First-principles data

r2SCAN+rVV10 shifted to the HSE06 gap run on Ag2HgGeSe2S2 in No. 42 finished: refractive index at 589 nm (along a) = 2.95, refractive index at 589 nm (along b) = 3.17, refractive index at 589 nm (along c) = 3.12
r2SCAN shifted to the HSE06 gap run on Rb2ScIO6 in No. 166 finished: refractive index at 589 nm (across c) = 1.85, refractive index at 589 nm (along c) = 1.91
r2SCAN+rVV10 shifted to the HSE06 gap run on C8H12CuN6O4 in P-1 finished: refractive index at 589 nm (at 39° from b) = 1.65, refractive index at 589 nm (at 39° from c) = 1.71, refractive index at 589 nm (at 15° from a) = 1.82
r2SCAN+rVV10 shifted to the HSE06 gap run on lithium thallium lead chloride LiTlPbCl4 in No. 11 finished: refractive index at 589 nm (along b) = 2.03, refractive index at 589 nm (nearly perpendicular to the bc plane) = 2.06, refractive index at 589 nm (at 4° from c) = 2.13
r2SCAN+U shifted to the HSE06 gap run on tantalum tungsten oxide Ta2WO6 in No. 136 finished: refractive index at 589 nm (across c) = 3.06, refractive index at 589 nm (along c) = 5.30
r2SCAN+rVV10 shifted to the HSE06 gap run on RbHgSbCl6 in No. 149 finished: refractive index at 589 nm (across c) = 1.97, refractive index at 589 nm (along c) = 1.93
r2SCAN+rVV10 shifted to the HSE06 gap run on strontium bismuth selenide Sr3Bi2Se6 in No. 166 finished: refractive index at 589 nm (across c) = 3.72, refractive index at 589 nm (along c) = 3.22
r2SCAN+rVV10 shifted to the HSE06 gap run on Cs3YNp2Se6 in C2/m finished: refractive index at 589 nm (perpendicular to the ab plane) = 2.34, refractive index at 589 nm (along a) = 2.64, refractive index at 589 nm (along b) = 2.86
r2SCAN shifted to the HSE06 gap with spin–orbit coupling run on AgBi2SbS5 in No. 36 finished: refractive index at 589 nm (along a) = 4.43, refractive index at 589 nm (along b) = 4.43, refractive index at 589 nm (along c) = 3.81
r2SCAN+U shifted to the HSE06 gap run on Fe9Al15O32 in C2 finished: refractive index at 589 nm (at 17° from a) = 1.83, refractive index at 589 nm (along b) = 1.85, refractive index at 589 nm (at 27° from c) = 1.86
r2SCAN shifted to the HSE06 gap run on LiHf(CO3)(PO4) in No. 31 finished: refractive index at 589 nm (along a) = 1.52, refractive index at 589 nm (along b) = 1.55, refractive index at 589 nm (along c) = 1.50
r2SCAN+rVV10 shifted to the HSE06 gap run on C15H13NO5S in No. 2 finished: refractive index at 589 nm (at 44° from b) = 1.68, refractive index at 589 nm (at 48° from b) = 2.05, refractive index at 589 nm (at 36° from a) = 2.23
r2SCAN+rVV10 shifted to the HSE06 gap run on Rb3K2CuAs2 in R-3m finished: refractive index at 589 nm (across c) = 2.69, refractive index at 589 nm (along c) = 3.24
r2SCAN shifted to the HSE06 gap run on barium copper fluoride Ba2Cu3F10 in No. 12 finished: refractive index at 589 nm (at 43° from a) = 1.61, refractive index at 589 nm (at 22° from c) = 1.62, refractive index at 589 nm (along b) = 1.62
r2SCAN shifted to the HSE06 gap run on monoclinic Cu2SiS3 finished: refractive index at 589 nm (nearly perpendicular to the bc plane) = 2.85, refractive index at 589 nm (along b) = 2.89, refractive index at 589 nm (at 6° from c) = 2.97
r2SCAN shifted to the HSE06 gap run on barium tantalum oxide BaTa2O6 in No. 55 finished: refractive index at 589 nm (along a) = 2.08, refractive index at 589 nm (along b) = 2.07, refractive index at 589 nm (along c) = 2.19